orthorhombic silicon monotelluride [Cmc2₁, orthorhombic] | AFQMC on cohesion (with the RPA's size correction) | AFQMC cohesive energy: 3.619 eV/atom | correlation share of E_coh: 50 %
zinc aluminate spinel | AFQMC on cohesion (with the RPA's size correction) | AFQMC cohesive energy: 5.77 eV/atom | correlation share of E_coh: 31.1 %
monoclinic PbHg₂O₄ [C2/m, monoclinic] | AFQMC on cohesion (with the RPA's size correction) | AFQMC cohesive energy: 2.86 eV/atom | correlation share of E_coh: 74.2 %
chalcopyrite BeSnAs₂ | AFQMC on cohesion (with the RPA's size correction) | AFQMC cohesive energy: 3.48 eV/atom | correlation share of E_coh: 47 %
AgGa2AsSe2 [I-4m2] | AFQMC on cohesion (with the RPA's size correction) | AFQMC cohesive energy: 3.31 eV/atom | correlation share of E_coh: 46 %
zinc-blende ZnS [F4̄3m, cubic] | AFQMC on cohesion (with the RPA's size correction) | AFQMC cohesive energy: 3.21 eV/atom | correlation share of E_coh: 36.7 % [experimental value: cohesive energy 609 kJ/mol (zinc blende)]
rhombohedral BaMg₂(PO₄)₂ [R3̄, rhombohedral] | AFQMC on cohesion (with the RPA's size correction) | AFQMC cohesive energy: 5.62 eV/atom | correlation share of E_coh: 34 %
dolomite-type barium titanium borate [R3̄, rhombohedral] | AFQMC on cohesion (with the RPA's size correction) | AFQMC cohesive energy: 6.54 eV/atom | correlation share of E_coh: 31 %